Crystal	System	Method	Remark	Hf 4f7/2 relative binding energy (substrate line set to zero) [eV]	Hf 4f7/2 initial-state shift vs. the substrate line [eV]	Final-state contribution to the Hf 4f7/2 core-level shift relative to the substrate peak [eV]
a-HfO2 (6.7 F/nm²)	surface Hf atom (bonded to 6 O, and to Cl of the adsorbate; 3.5 Å below the adsorbate-free surface's top heavy atom) beside reacted Si2Cl6 (split into Cl5FSi2 (with F from the slab, on Hf) and Cl (on Hf)), θ = 0.84 nm⁻²	r2SCAN ΔSCF on r2SCAN+rVV10 geometries	its lab check passed, but had no case like this; one small patch, and a learned potential made the glass; the surface is metastable, as it has a lower form; other products may be lower; less sure for a transition metal in a compound	0.36	0.40	-0.04